Simulation summary

CrGe₂ (space group P6₂22) by r2SCAN meta-GGA => maximum local magnetic moment 2.97 Bohr magnetons, saturation magnetization 0.00 T, abs((N_↑ − N_↓)/(N_↑ + N_↓)) at E_F 0.00 %, magnetic energy difference ΔE = E_other − E_FM (lowest-energy other order) -179 meV per magnetic atom
SmMn6Sn6 (space group P6/mmm) by r2SCAN meta-GGA => E_f -0.20 eV atom⁻¹